Computed values

At the r²SCAN+rVV10 level, Cs$_{3}$H$_{2}$Br (space group No. 164) shows a conduction-band effective mass parallel to the ab plane of 0.55 m_0 and a conduction-band effective mass along c of 0.49 m_0. According to r²SCAN+U, orthorhombic Ca$_{3}$Mn$_{2}$O$_{7}$ (space group No. 36) has an electron effective mass along b of 0.35 m_0 and a conduction-band effective mass along c of 0.37 m_0.